DFT (LDA) run on sulfur dioxide (C2/c, #15) finished: calculated VBM–CBM gap = 1.72 eV
DFT-r2SCAN run on TaW2MoAs4 (Pmm2) finished: cell volume per atom = 16.4 A^3/atom